Calculated properties

| Compound | Space group | Functional | Result |
|---|---|---|---|
| V3CrGa2N2 | P3m1, no. 156 | r2SCAN | highest spin moment in any atom-centred sphere 2.16 Bohr magnetons |
| CuCmOS | P4/nmm | r2SCAN | highest spin moment in any atom-centred sphere 6.31 Bohr magnetons |
| Mn4ZnAlC2 | P-6m2, no. 187 | r2SCAN | highest spin moment in any atom-centred sphere 2.54 Bohr magnetons; avg. spin splitting (VBM − 1 eV to VBM) 0.028 eV; average spin splitting within 1 eV above the conduction band minimum 0.018 eV; largest transport spin polarization 0.0 %; energy difference E_non-AM − EAM between the most stable non-altermagnetic and altermagnetic orders 0.8 meV per magnetic atom |
| K2Ni2PuS4 | C2/m, no. 12 | r2SCAN | highest spin moment in any atom-centred sphere 4.48 Bohr magnetons |